Simulation summary

Ba₃Sn₅ (space group Cmcm, orthorhombic), Ca_Ba (10-fold site), 1 of 12 replaced by DFT-r2SCAN => energy of substitution 0.80 eV
AuC₂GaTi₄ (space group P6̄m2, hexagonal), (112̄0) slab, 7.6 Å thick film by DFT-PBEsol => E_surf 2.41 J/m²
AgMgZn (space group P6̄m2, hexagonal), Li_Zn, 1 of 12 replaced by BEEF-vdW => density of states within about 0.4 eV of the Fermi energy 0.280 states/eV per atom
B5P2AsSb2 (space group Imm2) by PET-OMAD-S+D3(BJ) (machine-learned potential) (remark: without LO-TO splitting) => highest phonon wavenumber at q = 0 (without LO–TO splitting) 734 cm-1